Computed values

When an MFM capacitor at V = 0 (film: Pca21 Hf₀.₅Zr₀.₅O₂ (001), both electrodes: Pd (110)) (8 cation planes thick, ordered alloy, fcc Pd strained to fit the film, abrupt single-domain model, polarization counted from cubic fluorite) is calculated with HSE06 band edges on the r2SCAN+rVV10 line-up (remark: this method missed its lab check; an electrode reconstructed), the n-type SBH (polarization away from the interface) is 2.96 eV, the Φn (P pointing toward the interface) is 3.44 eV, the p-type Schottky barrier with polarisation pointing away from the interface is 2.80 eV and the Φp (P pointing toward the interface) is 2.32 eV.

When a shorted MFM stack of RuAl(110)/o-Hf₀.₅Zr₀.₅O₂(001) (Pca21)/RuAl(110) (8 cation planes thick, ordered alloy, CsCl-type RuAl strained to fit the film, abrupt single-domain model, polarization counted from cubic fluorite, with 1/2 F added for each outermost cation at its top interface, polarized toward the top interface) is calculated with LDA on r2SCAN+rVV10 geometries (remark: the same calculation in HSE06 missed its lab check), the n-type SBH (polarization away from the interface) is 1.37 eV, the Φn (P pointing toward the interface) is 1.83 eV, the p-type Schottky barrier with polarisation pointing away from the interface is 2.62 eV and the Φp (P pointing toward the interface) is 2.15 eV.

We ran PBEsol with a finer k-mesh on r2SCAN+rVV10 geometries on an orthorhombic (Pca2_1) Hf₀.₅Zr₀.₅O₂(001) ferroelectric capacitor with Ta-terminated TaN(111) electrodes at zero bias (8 cation planes thick, ordered alloy, rock-salt TaN strained to fit the film, abrupt single-domain model, polarization counted from cubic fluorite, with 1 O added for each outermost cation at its top interface, polarized toward the top interface) (remark: the same calculation in HSE06 missed its lab check; an electrode reconstructed) and found that its n-type SBH (polarization away from the interface) is 0.82 eV, its Φn (P pointing toward the interface) is 0.62 eV, its p-type Schottky barrier with polarisation pointing away from the interface is 3.23 eV and its Φp (P pointing toward the interface) is 3.43 eV.

We ran PBEsol on r2SCAN+rVV10 geometries on a shorted capacitor of tetragonal (P4mm) PbTiO3 (001) on SrO-ended SrRuO3(001) and under Ag(001) (17 cation planes thick, ending in TiO2, cubic perovskite SrRuO3 and fcc Ag strained to fit the film, abrupt single-domain model, polarized away from the top interface, reached by spontaneous reversal from the opposite polarity) (remark: the same calculation in HSE06 missed its lab check; the top electrode is strained by up to 5.0%; sensitive to the k-mesh; carriers spilled into the film in r2SCAN+rVV10, so barriers and fields reflect a pinned band edge, not the interface) and found that its n-type SBH (polarization away from the interface) is 0.75 eV, its Φn (P pointing toward the interface) is -0.32 eV, its p-type Schottky barrier with polarisation pointing away from the interface is 0.88 eV and its Φp (P pointing toward the interface) is 1.95 eV.

We ran PBEsol on r2SCAN+rVV10 geometries on an MFM capacitor at V = 0 (film: Pca21 Hf₀.₅Zr₀.₅O₂ (001), both electrodes: Mo (110)) (8 cation planes thick, ordered alloy, bcc Mo strained to fit the film, single domain, polarization counted from cubic fluorite, with In in place of all the outermost cations and 1/2 O removed for each outermost cation at its top interface, polarized toward the top interface) (remark: the same calculation in HSE06 missed its lab check; an interface reacted) and found that its n-type SBH (polarization away from the interface) is 1.46 eV, its Φn (P pointing toward the interface) is 2.02 eV, its p-type Schottky barrier with polarisation pointing away from the interface is 2.60 eV and its Φp (P pointing toward the interface) is 2.03 eV.

When an MFM capacitor at V = 0 (film: Pca21 Hf₀.₅Zr₀.₅O₂ (111), both electrodes: Ru (0001)) (6 cation planes thick, ordered alloy, hcp Ru strained to fit the film, abrupt single-domain model, polarization counted from cubic fluorite, with Mo in place of the metal of the electrode's first plane at its top interface, polarized away from the top interface) is calculated with r2SCAN+rVV10 (remark: the same calculation in HSE06 missed its lab check), the n-type SBH (polarization away from the interface) is 1.17 eV, the Φn (P pointing toward the interface) is 2.05 eV, the p-type Schottky barrier with polarisation pointing away from the interface is 3.43 eV and the Φp (P pointing toward the interface) is 2.55 eV.

When t-PbZr₀.₅Ti₀.₅O₃(001) (space group P4mm) between TiC(001) electrodes in short circuit (17 cation planes thick, ending in (Zr,Ti)O2, ordered alloy, rock-salt TiC strained to fit the film, abrupt single-domain model) is calculated with RPBE on r2SCAN+rVV10 geometries (remark: the same calculation in HSE06 missed its lab check; the electrode is strained by up to 7.7%; carriers spilled into the film in r2SCAN+rVV10, so barriers and fields reflect a pinned band edge, not the interface), the n-type SBH (polarization away from the interface) is 0.94 eV, the Φn (P pointing toward the interface) is -0.20 eV, the p-type Schottky barrier with polarisation pointing away from the interface is 1.56 eV and the Φp (P pointing toward the interface) is 2.70 eV.

We ran r2SCAN+rVV10 on an orthorhombic (Pca2_1) Hf₀.₅Zr₀.₅O₂(001) ferroelectric capacitor with Ti-terminated TiN(111) electrodes at zero bias (8 cation planes thick, ordered alloy, rock-salt TiN strained to fit the film, abrupt single-domain model, polarization counted from cubic fluorite, with 1 O removed for each outermost cation at its top interface, polarized toward the top interface) (remark: the same calculation in HSE06 missed its lab check; a band edge is near the Fermi level in r2SCAN+rVV10, so carriers may spill into the film; electrons in the film probably pin an interface's barrier) and found that its Φn (P pointing toward the interface) is 0.12 eV.

We ran HSE06 band edges on the r2SCAN+rVV10 line-up on the Pt(111)/w-Al₀.₆₇Sc₀.₃₃N(0001)/Pt(111) capacitor in short circuit (8 cation planes thick, ordered alloy with zigzag chains of the rarer cation, fcc Pt strained to fit the film, abrupt single-domain model, with Hf in place of all the outermost cations at its top interface, polarized toward the top interface) (remark: this method missed its lab check) and found that its n-type SBH (polarization away from the interface) is 1.93 eV, its Φn (P pointing toward the interface) is 1.34 eV, its p-type Schottky barrier with polarisation pointing away from the interface is 2.02 eV and its Φp (P pointing toward the interface) is 2.61 eV.

We ran r2SCAN+rVV10 on t-PbZr₀.₅Ti₀.₅O₃(001) (space group P4mm) between TiN(001) electrodes in short circuit (16 cation planes thick, ending in (Zr,Ti)O2 below and PbO above, ordered alloy, rock-salt TiN strained to fit the film, abrupt single-domain model, polarized away from the top interface) (remark: the same calculation in HSE06 missed its lab check; the electrode is strained by up to 5.5%; sensitive to spin; carriers spilled into the film in r2SCAN+rVV10, so barriers and fields reflect a pinned band edge, not the interface; electrons in the film probably pin an interface's barrier) and found that its n-type SBH (polarization away from the interface) is 0.05 eV, its Φn (P pointing toward the interface) is -0.26 eV, its p-type Schottky barrier with polarisation pointing away from the interface is 2.75 eV and its Φp (P pointing toward the interface) is 3.06 eV.

We ran TASK on r2SCAN+rVV10 geometries on a shorted capacitor of tetragonal (P42/nmc) HfO2 (100) between RuAl(110) electrodes (8 cation planes thick, clamped to the polar phase's lattice, pseudocubic indices, fourfold axis in the plane along the polar phase's long axis, CsCl-type RuAl strained to fit the film, abrupt single-domain model) (remark: the same calculation in HSE06 missed its lab check; the film's middle turned polar) and found that its average electron Schottky barrier of the top and bottom interfaces is 1.95 eV and its EF − E_VBM (mean of both interfaces) is 3.87 eV.

We ran RPBE on r2SCAN+rVV10 geometries on the Nb(111)/w-AlN(0001)/Nb(111) capacitor in short circuit (8 cation planes thick, bcc Nb strained to fit the film, abrupt single-domain model) (remark: the same calculation in HSE06 missed its lab check; an electrode reconstructed) and found that its n-type SBH (polarization away from the interface) is 2.10 eV, its Φn (P pointing toward the interface) is 2.30 eV, its p-type Schottky barrier with polarisation pointing away from the interface is 2.24 eV and its Φp (P pointing toward the interface) is 2.04 eV.

We ran PBEsol with a finer k-mesh on r2SCAN+rVV10 geometries on an orthorhombic (Pca2_1) HfO₂(001) ferroelectric capacitor with Ti-terminated TiN(111) electrodes at zero bias (8 cation planes thick, rock-salt TiN strained to fit the film, abrupt single-domain model, polarization counted from cubic fluorite, with 1/2 O added and 1/2 H added for each outermost cation at its top interface, polarized away from the top interface) (remark: the same calculation in HSE06 missed its lab check) and found that its n-type SBH (polarization away from the interface) is 0.95 eV, its Φn (P pointing toward the interface) is 1.09 eV, its p-type Schottky barrier with polarisation pointing away from the interface is 3.44 eV and its Φp (P pointing toward the interface) is 3.31 eV.

When (001)-oriented tetragonal P4mm PbTiO₃ sandwiched between SrO-terminated SrRuO₃(001) (bottom) and Au(001) (top), with the electrodes shorted (17 cation planes thick, ending in TiO2, cubic perovskite SrRuO3 and fcc Au strained to fit the film, abrupt single-domain model, polarized away from the top interface) is calculated with LDA on r2SCAN+rVV10 geometries (remark: the same calculation in HSE06 missed its lab check; the top electrode is strained by up to 5.7%; sensitive to the k-mesh; carriers spilled into the film in r2SCAN+rVV10, so barriers and fields reflect a pinned band edge, not the interface), the n-type SBH (polarization away from the interface) is 0.73 eV, the Φn (P pointing toward the interface) is -0.33 eV, the p-type Schottky barrier with polarisation pointing away from the interface is 0.83 eV and the Φp (P pointing toward the interface) is 1.89 eV.

When a T-phase (P4mm) PbZr₀.₅Ti₀.₅O₃ (001) layer between two grounded Cu (001) contacts (16 cation planes thick, ending in (Zr,Ti)O2 below and PbO above, ordered alloy, fcc Cu strained to fit the film, single domain, polarized away from the top interface) is calculated with PBEsol on r2SCAN+rVV10 geometries (remark: the same calculation in HSE06 missed its lab check; an interface reacted; a band edge may be pinned at the Fermi level), the n-type SBH (polarization away from the interface) is 0.84 eV, the Φn (P pointing toward the interface) is 0.18 eV, the p-type Schottky barrier with polarisation pointing away from the interface is 1.56 eV and the Φp (P pointing toward the interface) is 2.21 eV.

When a shorted capacitor of tetragonal (P4mm) PbZr0.5Ti0.5O3 (001) between Pd(001) electrodes (17 cation planes thick, ending in PbO, ordered alloy, fcc Pd strained to fit the film, single domain) is calculated with HSE06 band edges on the r2SCAN+rVV10 line-up (remark: this method missed its lab check; an interface reacted), the n-type SBH (polarization away from the interface) is 2.05 eV, the Φn (P pointing toward the interface) is 2.29 eV, the p-type Schottky barrier with polarisation pointing away from the interface is 1.48 eV and the Φp (P pointing toward the interface) is 1.23 eV.

When an MFM capacitor at V = 0 (film: Pca21 ZrO₂ (001), both electrodes: W (110)) (8 cation planes thick, bcc W strained to fit the film, abrupt single-domain model, polarization counted from cubic fluorite, with 1/2 O removed and 1/2 N added for each outermost cation at its top interface, polarized toward the top interface) is calculated with r2SCAN+rVV10 (remark: the same calculation in HSE06 missed its lab check), the n-type SBH (polarization away from the interface) is 1.54 eV, the Φn (P pointing toward the interface) is 1.34 eV, the p-type Schottky barrier with polarisation pointing away from the interface is 2.88 eV and the Φp (P pointing toward the interface) is 3.08 eV.

We ran TASK on r2SCAN+rVV10 geometries on the Mo(110)/w-Al₀.₆₇Sc₀.₃₃N(0001)/Mo(110) capacitor in short circuit (8 cation planes thick, ordered alloy with zigzag chains of the rarer cation, bcc Mo strained to fit the film, abrupt single-domain model, with Pt in place of the metal of the electrode's first plane at its top interface, polarized away from the top interface) (remark: the same calculation in HSE06 missed its lab check; an electrode reconstructed) and found that its n-type SBH (polarization away from the interface) is 2.40 eV, its Φn (P pointing toward the interface) is 1.71 eV, its p-type Schottky barrier with polarisation pointing away from the interface is 1.40 eV and its Φp (P pointing toward the interface) is 2.09 eV.

We ran PBEsol with a finer k-mesh on r2SCAN+rVV10 geometries on an MFM capacitor at V = 0 (film: Pca21 ZrO₂ (001), both electrodes: Mo (110)) (8 cation planes thick, bcc Mo strained to fit the film, abrupt single-domain model, polarization counted from cubic fluorite, with 1/2 H added for each outermost cation at its top interface, polarized toward the top interface) (remark: the same calculation in HSE06 missed its lab check) and found that its n-type SBH (polarization away from the interface) is 1.18 eV, its Φn (P pointing toward the interface) is 1.11 eV, its p-type Schottky barrier with polarisation pointing away from the interface is 2.67 eV and its Φp (P pointing toward the interface) is 2.74 eV.

When an orthorhombic (Pca2_1) Hf₀.₅Zr₀.₅O₂(001) ferroelectric capacitor with O-terminated RuO₂(100) electrodes at zero bias (8 cation planes thick, ordered alloy, rutile RuO2 strained to fit the film, abrupt single-domain model, polarization counted from cubic fluorite, with 1/2 H added for each outermost cation at its top interface, polarized away from the top interface) is calculated with spin-polarized r2SCAN+rVV10 on geometries relaxed without spin (remark: the same calculation in HSE06 missed its lab check; sensitive to spin), the n-type SBH (polarization away from the interface) is 3.07 eV, the Φn (P pointing toward the interface) is 1.89 eV, the p-type Schottky barrier with polarisation pointing away from the interface is 1.52 eV and the Φp (P pointing toward the interface) is 2.70 eV.

When a polar orthorhombic Hf₀.₅Zr₀.₅O₂(111) thin film (space group Pca2_1) with iridium (111) top and bottom electrodes shorted together (6 cation planes thick, ordered alloy, fcc Ir strained to fit the film, abrupt single-domain model, polarization counted from cubic fluorite, with 1 O added for each outermost cation at its top interface, polarized toward the top interface) is calculated with TASK on r2SCAN+rVV10 geometries (remark: the same calculation in HSE06 missed its lab check), the n-type SBH (polarization away from the interface) is 2.66 eV, the Φn (P pointing toward the interface) is 3.73 eV, the p-type Schottky barrier with polarisation pointing away from the interface is 2.66 eV and the Φp (P pointing toward the interface) is 1.59 eV.

We ran LDA on r2SCAN+rVV10 geometries on a shorted capacitor of tetragonal (P4mm) PbTiO3 (001) between Al(001) electrodes (16 cation planes thick, ending in TiO2 below and PbO above, fcc Al strained to fit the film, abrupt single-domain model, polarized away from the top interface) (remark: the same calculation in HSE06 missed its lab check; an electrode reconstructed; sensitive to the k-mesh; carriers spilled into the film in r2SCAN+rVV10, so barriers and fields reflect a pinned band edge, not the interface) and found that its n-type SBH (polarization away from the interface) is 0.17 eV, its Φn (P pointing toward the interface) is -0.53 eV, its p-type Schottky barrier with polarisation pointing away from the interface is 1.38 eV and its Φp (P pointing toward the interface) is 2.08 eV.

When a shorted capacitor of wurtzite AlN (0001) between Pt(111) electrodes (8 cation planes thick, fcc Pt strained to fit the film, abrupt single-domain model, with 2/3 N added for each outermost cation at its top interface, polarized toward the top interface) is calculated with LDA on r2SCAN+rVV10 geometries (remark: the same calculation in HSE06 missed its lab check; an electrode reconstructed), the n-type SBH (polarization away from the interface) is 3.11 eV, the Φn (P pointing toward the interface) is 2.89 eV, the p-type Schottky barrier with polarisation pointing away from the interface is 1.20 eV and the Φp (P pointing toward the interface) is 1.42 eV.

We ran PBEsol on r2SCAN+rVV10 geometries on a CoAl(001)/PbZr₀.₅Ti₀.₅O₃(001)/CoAl(001) capacitor (P4mm film, Co-terminated electrodes) under short-circuit boundary conditions (16 cation planes thick, ending in (Zr,Ti)O2 below and PbO above, ordered alloy, CsCl-type CoAl strained to fit the film, abrupt single-domain model, polarized away from the top interface) (remark: the same calculation in HSE06 missed its lab check; sensitive to spin; a band edge is near the Fermi level in r2SCAN+rVV10, so carriers may spill into the film) and found that its n-type SBH (polarization away from the interface) is 1.28 eV, its Φn (P pointing toward the interface) is 0.04 eV, its p-type Schottky barrier with polarisation pointing away from the interface is 1.14 eV and its Φp (P pointing toward the interface) is 2.37 eV.